PBEsol run on ZrRuN2 [#156], P = 10 GPa finished: DOS near EF (about ±0.2 eV) = 0.443 states/eV per atom